Simulation summary

Within rigid-ion Morse (force field), triclinic SnGeSi2O8 (P1) is found to have a compression modulus of 3 GPa.

rock-salt SiC (Fm-3m) was studied in GFN1-xTB (tight binding), where its compression modulus equals 239 GPa. In the lab, SiC (phase not stated) shows a bulk modulus of 221 GPa.

Within PET-OMAD-S+D3(BJ) (machine-learned potential), CuAlSSe (Cc) is found to have a compression modulus of 85 GPa.

TiMoPt2Ni2 (Cm) was studied in MACE-MPA-0 (machine-learned potential), where its compression modulus equals 231 GPa.

Within MACE-MPA-0 (machine-learned potential), monoclinic ordered In0.5Al1.5O3 (Cm) is found to have a compression modulus of 161 GPa.

Within PBEsol, tetragonal Zn2SiGeAs4 (I-4) is found to have a compression modulus of 72 GPa.

monoclinic ordered Hf0.5Zr0.5Cl4 (P2) was studied in SevenNet-l3i5+D3(BJ) (machine-learned potential), where its compression modulus equals 12 GPa.

orthorhombic CuInSTe (I212121) was studied in PBE, where its compression modulus equals 52 GPa.

Within MACE-MPA-0 (machine-learned potential), Ta (Im-3m) is found to have a compression modulus of 203 GPa. As measured, it has a bulk modulus of 196 GPa (bcc).

Within MACE-MPA-0 (machine-learned potential), Li2Ga2TaVS8 (C2/m) is found to have a compression modulus of 57 GPa.

Within PBEsol, WO3 (P4/nmm) is found to have a compression modulus of 187 GPa. In experiments on WO3 (P21/c), the bulk modulus is 27 GPa.

monoclinic InGaBAl3P6 (Cm) was studied in GFN1-xTB (tight binding), where its compression modulus equals 77 GPa.